Formula	Symmetry	Functional	Remark	Result
Bi4Si3O12	I-43d	a photodiode's simulation (drift-diffusion, with HSE06's gap and AMSET on r2SCAN's bands)	-	photodiode 3 dB bandwidth 0.53 GHz; efficiency-bandwidth product 0.53 GHz; saturation current density J_sat 74.5 A/cm²; QE at 248 nm 100 %
ScSbS3	Pnma	MPB, on r2SCAN+rVV10 with the gap of HSE06	-	minimum pitch between two waveguides at 1550 nm 1256 nm
BaZn(CO3)2	R-3, No. 148	r2SCANh	-	calculated Eg (direct) 5.58 eV; mass per unit volume 4.34 g/cc; energy above the lowest-energy combination of other phases 25 meV per atom
Hf4GaC3	P6_3/mmc, No. 194	r2SCAN, with independent particles	-	365 nm k value of the film 2.07; optical constant n of the film at a wavelength of 365 nm 2.59
Nb3Te2	I4/mmm	r2SCAN+rVV10	-	mass per unit volume 7.84 g/cc; energy above the lowest-energy combination of other phases -1 meV per atom; crystal binding energy relative to isolated atoms 5.44 eV/atom; DOS(EF) 0.51 per eV per atom
La3AgGeS7	P63	HSE06 with spin-orbit coupling where it matters, at 300 K	-	density of states effective mass for electrons mde with the HSE06 hybrid functional 1.57 m₀
Ca4MgZn(AsO4)4·4H2O	P-1	HSE06	-	lattice thermal conductivity (LTC) along the highest-LTC direction, HSE06-BTE, 300 K 2.95 W/m-K
β-vanadyl sulfate	-	r2SCAN+U	-	frequency of the lowest-lying optical mode 58 cm⁻¹
Mg4Pt2Cd	R-3m, No. 166	r²SCAN	-	mean atomic volume 18.4 Å³/atom
Ti4CrBi2	I4/mcm, No. 140	r2SCAN+rVV10	the magnetic order is undecided	highest magnetic moment on any atom 0.94 μ_B; net magnetization 0.02 T; absolute spin polarisation at the Fermi level 26 %; energy change from FM to the most stable non-FM ordering 3 meV per magnetic atom
inverse spinel magnesium indium oxide	Imma, No. 74	Boltzmann equation in r2SCAN	-	proportion of κL due to wave-like phonon tunnelling at 300 K (Boltzmann equation, r2SCAN) 1.47 %; highest-to-lowest directional ratio of lattice thermal conductivity κl at 300 K obtained by solving the BTE with r2SCAN force constants 1.19; κ_lat along the lowest-conductivity axis (T = 300 K, BTE, r²SCAN) 18.14 W/m-K; mean relative phonon linewidth at 300 K (BTE, r2SCAN) 1.26 %; average κL at 300 K (BTE, r2SCAN) 19.64 W/m-K
arsenopyrite-type FeAsSe	-	r2SCAN+rVV10	-	mean atomic volume 15.5 Å³/atom